Calculated properties

r2SCAN+U gives NbV5P6O24 (P1) a spacing between the uppermost valence band and the next one of like spin of 0.01 eV and an E_VBM − E_VBM(opposite spin) of 0.41 eV.
r2SCAN+U gives ZrCrF6 (I4/mmm) a spacing between the uppermost valence band and the next one of like spin of 1.14 eV.
DFT-r2SCAN predicts that U3RhCs2O12 (R-3m) has a spacing between the uppermost valence band and the next one of like spin of 0.00 eV.
DFT-r2SCAN predicts that Ba5O(PO4)3 (P63/m) has a spacing between the uppermost valence band and the next one of like spin of 0.00 eV.
DFT-r2SCAN gives CoBa2LiH6 (P-3m1) a spacing between the uppermost valence band and the next one of like spin of 0.80 eV.
DFT-r2SCAN predicts that Hf3Cd3AgF20 (P6_3/m) has a spacing between the uppermost valence band and the next one of like spin of 0.18 eV.
r2SCAN+U predicts that Mo2WO6 (P4_2/mnm) has a spacing between the uppermost valence band and the next one of like spin of 0.00 eV.
r2SCAN+U predicts that V3FeMg2O11 (P-1) has a spacing between the uppermost valence band and the next one of like spin of 0.01 eV.